a collision-limit estimate on r2SCAN-D4//PBE0-D3(BJ) run on gas-phase reaction Mg(MeCp)2 → Mg(MeCp) + MeCp (remark: not checked against measurements) finished: log10 k∞ (s⁻¹), upper bound, 200 °C = -14.4, log10 k∞ (s⁻¹), upper bound, 300 °C = -8.3, log10 k∞ (s⁻¹), upper bound, 400 °C = -4.1
a collision-limit estimate on r2SCAN-D4//PBE0-D3(BJ) run on gas-phase reaction Sc(OtBu)3 → Sc(OtBu)2 + OtBu (remark: not checked against measurements) finished: log10 k∞ (s⁻¹), upper bound, 200 °C = -32.1, log10 k∞ (s⁻¹), upper bound, 300 °C = -23.2, log10 k∞ (s⁻¹), upper bound, 400 °C = -16.9
a collision-limit estimate on ωB97M-V//PBE0-D3(BJ) run on the gas-phase reaction SbH2(OH) → SbH2 + OH (remark: not checked against measurements) finished: log10 k∞ (s⁻¹), upper bound, 200 °C = -17.4, log10 k∞ (s⁻¹), upper bound, 300 °C = -11.3, log10 k∞ (s⁻¹), upper bound, 400 °C = -7.1
a collision-limit estimate on ωB97M-V//PBE0-D3(BJ) run on gas-phase reaction ZnMe(SiH3) → ZnMe + SiH3 (remark: not checked against measurements) finished: log10 k∞ (s⁻¹), upper bound, 200 °C = -15.0, log10 k∞ (s⁻¹), upper bound, 300 °C = -9.4, log10 k∞ (s⁻¹), upper bound, 400 °C = -5.4
a collision-limit estimate on r2SCAN-D4//PBE0-D3(BJ) run on gas-phase reaction IrCp(C2H4)2 → IrCp(C2H4) + C2H4 (remark: not checked against measurements) finished: log10 k∞ (s⁻¹), upper bound, 200 °C = -4.2, log10 k∞ (s⁻¹), upper bound, 300 °C = -0.2, log10 k∞ (s⁻¹), upper bound, 400 °C = 2.6
a collision-limit estimate on r2SCAN-D4//PBE0-D3(BJ) run on the gas-phase reaction GaBr3(NMe3) → GaBr3 + NMe3 (remark: not checked against measurements) finished: log10 k∞ (s⁻¹), upper bound, 200 °C = 2.8, log10 k∞ (s⁻¹), upper bound, 300 °C = 5.6, log10 k∞ (s⁻¹), upper bound, 400 °C = 7.6
a collision-limit estimate on CCSD(T)//PBE0-D3(BJ) run on gas-phase reaction [BeH2]2 → 2 BeH2 (remark: not checked against measurements) finished: log10 k∞ (s⁻¹), upper bound, 200 °C = 1.7, log10 k∞ (s⁻¹), upper bound, 300 °C = 4.2, log10 k∞ (s⁻¹), upper bound, 400 °C = 6.0
a collision-limit estimate on PBE0-D3(BJ) run on the gas-phase reaction Cr(C2Me2)(CO)5 → Cr(CO)5 + butyne, C2Me2: 2-butyne, butyne: 2-butyne (remark: not checked against measurements) finished: log10 k∞ (s⁻¹), upper bound, 200 °C = 7.2, log10 k∞ (s⁻¹), upper bound, 300 °C = 9.2, log10 k∞ (s⁻¹), upper bound, 400 °C = 10.5